First-principles data

Compound, Space group, System, Method, Result
CoNiGeSi, Pmn21, "-3.6% biaxial strain in the (001) plane, other dimensions held", DFT-LDA, "N(E) within ~0.2 eV of E_F 0.327 states/eV per atom; strain energy 48.37 meV atom⁻¹; average in-plane normal stress (+ tensile, − compressive) -19.80 GPa"
orthorhombic WNb, Cmmm, -, DFT (PBEsol), cell volume per atom 16 Å3/atom